DFT results

DFT-r2SCAN run on Nb10Ge7 in P-31m, interstitial B finished: difference in total cell magnetic moment (with minus without one interstitial B atom) = 0.00 μB
DFT-r2SCAN run on orthorhombic LaInO3 in Pnma, interstitial B finished: difference in total cell magnetic moment (with minus without one interstitial B atom) = 0.00 μB
DFT-r2SCAN run on Ruddlesden-Popper Ba2ZrO4, B interstitial defect finished: difference in total cell magnetic moment (with minus without one interstitial B atom) = 1 μB
DFT-r2SCAN run on Sc2ZrN3 in Immm, orthorhombic, B interstitial defect finished: difference in total cell magnetic moment (with minus without one interstitial B atom) = 0.00 μB